Task: estimate the HSE06 result for Cd1 Mg1 Se3 Zn1 in Imm2.
Answer: calculated lowest direct band-gap energy E_dir 2.280 eV